DFT results

When ZrTe (P4/nmm) is calculated with r²SCAN+D4, the formation energy is -1.0 eV per atom.
We ran r2SCAN on VFeCoGa (F-43m) and found that its formation energy is -0.2 eV per atom.